With r2SCAN, we obtain for rhombohedral MnSnS₂ (R3̄m) a barycentre of the filled part of the S 3p band referenced to the Fermi energy of -3.78 eV.

With r2SCAN, we obtain for tetragonal ScZr₂Sn₂ (P4/mbm) a partial DOS of Sc 3d states at E_F per eV and Sc atom of 0.78, a partial DOS of Zr 4d states at E_F per eV and Zr atom of 0.78, a partial DOS of Sn 5s states at E_F per eV and Sn atom of 0.006 and a partial DOS of Sn 5p states at E_F per eV and Sn atom of 0.14.

Calculations on rhombohedral RhIr₂Pt (R3m) with r2SCAN yield an ε″ (interband, 3 eV) of 14 and an ε″ (interband, 5 eV) of 4.9.

With r2SCAN, we obtain for tetragonal Ho₂Cu₂In (P4/mbm) a volume-normalised absorption cross-section of a small spherical particle in water over 400–700 nm of 20 μm²/μm³ and a volume-normalised absorption cross-section of a small spherical particle in water over 700–1350 nm of 5.5 μm²/μm³.

With r2SCAN, we obtain for tetragonal Sr₂ScPt₄Si₃ (P4̄m2) a principal EFG component V_zz at the Sr site of 3.93 ×10²¹ V/m², an asymmetry parameter η of the Sr EFG tensor of 0.12, a Sr quadrupolar coupling constant C_Q (absolute value) of 29.0 MHz, a highest zero-field quadrupole resonance frequency of the Sr nuclei of 4.83 MHz, a principal EFG component V_zz at the Sc site of 3.08 ×10²¹ V/m² and an asymmetry parameter η of the Sc EFG tensor of 0.00.

With r2SCAN+rVV10, we obtain for LiTlSe2 (I-42d) a principal EFG component V_zz at the Se site of -29.3 ×10²¹ V/m² and an asymmetry parameter η of the Se EFG tensor of 0.57.

Calculations on LiGdP2S6 (P-1) with r2SCAN yield a Weiss temperature θ_W of 1.5 K.

With r2SCAN+rVV10, we obtain for monoclinic KTi₂Se₄ (P2/m) a magnetic polarization J of 0.064 T and a spin polarization ratio at the Fermi level of 96 %.

Calculations on tetragonal LiAgIn₂Te₄ (I4̄2m) with r2SCAN+rVV10 yield a nearest-neighbour bond length d(Li–Te) of 2.71 Å, a nearest-neighbour bond length d(Ag–Te) of 2.77 Å and a nearest-neighbour bond length d(In–Te) of 2.81 Å.

With r2SCAN, we obtain for rhombohedral Pd₃PtAl₄ (R3) a second-order elastic constant C11 of 275 GPa, a second-order elastic constant C12 of 121 GPa, a second-order elastic constant C13 of 126 GPa, a second-order elastic constant C33 of 284 GPa, a second-order elastic constant C44 of 80.9 GPa and a second-order elastic constant C14 of 4.6 GPa.

With r2SCAN, we obtain for cubic Tl₂Pd₂O₇ (Fd3̄m) an energy above hull (E_hull) of 0.0 meV atom⁻¹, an E_coh of 3.66 eV/atom, a density of 9.36 g/cm^3 and a formation enthalpy with spin-orbit coupling of -0.708 eV/atom.

With r2SCAN shifted to the HSE06 gap, we obtain for monoclinic GeSi₂O₆ (C2/c) a long-wavelength refractive index of 1.54, an optical permittivity ε_opt of 2.36, a refractive index at a wavelength of 589 nm of 1.55, a birefringence in the long-wavelength limit of 0.008, a Δn(589 nm) of 0.008 and a V_d of 75.

With r2SCAN, we obtain for tetragonal Dy₂MgGe₂ (P4/mbm) (remark: metallic, and in good metals electrons carry most of the heat) a κ_el at 300 K from the Wiedemann–Franz relation of 20 W/(m·K), a bulk/shear modulus ratio of 1.28, a longitudinal sound velocity v_L of 4.69 km/s, a transverse acoustic velocity of 2.91 km/s, a v_m of 3.20 km/s, a θ_D of 340 K and a κ_L,min of 0.74 W/(m·K).

Calculations on orthorhombic Ti₂Mn₃Si₄ (Cmce) with r2SCAN yield a Ti 3d orbital occupancy per atom of 3.0, a barycentre of the filled part of the Ti 3d band referenced to the Fermi energy of -1.97 eV, a Mn 3d orbital occupancy per atom of 6.0, a barycentre of the filled part of the Mn 3d band referenced to the Fermi energy of -2.10 eV, a Si 3p orbital occupancy per atom of 3.0 and a barycentre of the filled part of the Si 3p band referenced to the Fermi energy of -4.16 eV.

Calculations on orthorhombic Ag₂Au (Immm) with r2SCAN yield an average imaginary part of the interband relative permittivity (800–2500 nm) of 18.

With r2SCAN, we obtain for Sc3AlO (P63/mmc) a DOS at the Fermi level of 0.56 per eV per atom.

Calculations on C4H7LiO6 (P21/c) with r2SCAN+rVV10 yield a linear pressure coefficient of E_g of -20.2 meV/GPa, a calculated hydrostatic deformation potential of the gap (dE_g/dlnV) of 0.38 eV and a bulk modulus B of 18.8 GPa.

With r2SCAN+U, we obtain for monoclinic AcNiF₆ (C2/m) a conduction-band effective mass at 2° from the a axis of 1.0 m0, an electron effective mass along a direction 2° from the reciprocal axis c* of 3.0 m0 and a m_e*[010] of 4.2 m0.

With r2SCAN, we obtain for triclinic Tl₂MnScO₆ (P1) a spacing between the uppermost valence band and the next one of like spin of 1.09 eV.

With r2SCAN, we obtain for tetragonal SrRh₂SnSb (P4/nmm) a nearest-neighbour bond length d(Rh–Sb) of 2.62 Å, a nearest-neighbour bond length d(Rh–Sn) of 2.67 Å and a nearest-neighbour bond length d(Sr–Rh) of 3.43 Å.

With r2SCAN, we obtain for NiPdGe (P-62m) an ε′(633 nm) of -0.93 and an absorptive part ε_2 of the complex permittivity for 633 nm light of 20.

Calculations on tetragonal Ir₈Zn (I4/mmm) with r2SCAN yield a calculated fundamental gap including spin–orbit effects of 0.00 eV.

With r2SCAN, we obtain for hexagonal ScMgCu₂ (P6₃/mmc) (remark: metallic, and in good metals electrons carry most of the heat) a κ_el at 300 K from the Wiedemann–Franz relation of 35 W/(m·K), a bulk/shear modulus ratio of 2.35, a longitudinal sound velocity v_L of 5.24 km/s, a transverse acoustic velocity of 2.73 km/s, a v_m of 3.06 km/s, a θ_D of 357 K and a κ_L,min of 0.92 W/(m·K).

With r2SCAN, we obtain for monoclinic ordered RhSn₀.₅Si₀.₅ (P2₁/c) a heat of formation of -0.7 eV/atom.

With r2SCAN+rVV10, we obtain for tetragonal LiIn₅Se₈ (P4̄2m) an average Bader charge of Li of 0.88 e, an average Bader charge of In of 1.12 e and an average Bader charge of Se of -0.81 e.

With r2SCAN, we obtain for trigonal TaWMo (P3m1) an ε″ (interband, 0.5 eV) of 60, an ε″ (interband, 0.75 eV) of 40, an ε″ (interband, 1 eV) of 36, an ε″ (interband, 1.25 eV) of 34, an ε″ (interband, 1.5 eV) of 30 and an ε″ (interband, 2 eV) of 24.

With r2SCAN, we obtain for ScZr5Ir6 (C2/m) a nearest-neighbour bond length d(Sc–Ir) of 2.74 Å and a nearest-neighbour bond length d(Zr–Ir) of 2.74 Å.

Calculations on orthorhombic Mg₂Ir₃In (Cmmm) with r2SCAN yield a bare Drude plasma energy of 6.94 eV, a minimum unscreened plasma energy over polarizations of 6.81 eV, a lowest volume plasmon energy E_p of 18.39 eV, a plasmonic figure of merit −ε′/ε″ at 633 nm of 0.10, a solar absorptivity of the opaque material of 36 % and a light transmittance τ_v of a 10 nm layer of 31 %.

With r2SCAN, we obtain for triclinic Tc₂O₃F₂ (P1̄) an average Bader charge of Tc of 2.17 e, an average Bader charge of O of -0.99 e and an average Bader charge of F of -0.68 e.

With r2SCAN shifted to the HSE06 gap, we obtain for monoclinic Nb₉O₂₁(AsO₄) (C2) an optical absorption edge at 1 μm⁻¹ (direct transitions only) of 4.27 eV, a calculated absorption threshold measured from the band-gap energy of 0.54 eV, an optical absorption edge at 10 μm⁻¹ (direct transitions only) of 4.61 eV, an α at 589 nm (direct transitions only) of 0.00 per μm and a photovoltaic efficiency limit of a 0.5 μm film from direct optical transitions of 0.0 %.

Calculations on orthorhombic Sr₂Ni₃P₃ (Immm) with r2SCAN yield a plasma frequency of 3.07 eV, a root-mean-square Fermi velocity of 3.80 ×10⁵ m/s, a ρ·λ of 21.5 ×10⁻¹⁶ Ω m², a ħω_p,min of 1.96 eV, a highest plasma frequency ω_p in any direction of 3.70 eV and a ρ × λ (best axis) of 14.5 ×10⁻¹⁶ Ω m².

With r2SCAN+rVV10, we obtain for Ca4Bi3 (I-43d) an electronic density of states N(E_F) with SO coupling of 0.42 per eV per atom.